Calculated properties

rev-vdW-DF2 gives the reaction Cu(acac)2* → Cu(acac)* + acac* on Al-terminated θ-CuAl2(001) precovered with 5.5 C2H5 per nm² (1.83 nm² cell, acac: acetylacetonate) (remark: the surface itself rearranges; the layer rearranges into a higher form than its reference, and a lower one may exist; getting through the layer probably has a higher barrier) a Cu-O distance in the transition state (breaking bond) of 2.67 Å, a magnitude of the transition state's imaginary frequency (rigid slab) of 11 cm-1, a net Bader charge on the adsorbate in the transition state of -3.27 e and a zero-point correction to the forward barrier of -0.02 eV.